Calculated properties

## C interstitial at the coincidence-lattice interface between NiAl(110) and Ru(0001), 0.93 nm² of interface per solute atom, supercell with 8:15 surface cells, rotation angle 30°, in-plane strains in Ru of -0.2% and -2.2%
DFT-PBEsol results
remark: not checked against measurements; an idealized interface, with no sites tried inside the Ru
segregation energy from an interstitial site in bulk NiAl (negative if bound) (most stable site): -2.41 eV

## interstitial N at the coincidence interface of NiAl(110) with Si-terminated 3C-SiC(111), one solute atom per 1.16 nm², matched at 10:14 surface cells, rotated by 10.9°, SiC strained by 1.4% and -0.6%
DFT-PBEsol results
remark: not checked against measurements; an idealized interface, with no sites tried inside the SiC
segregation energy from an interstitial site in bulk NiAl (negative if bound) (most stable site): -2.53 eV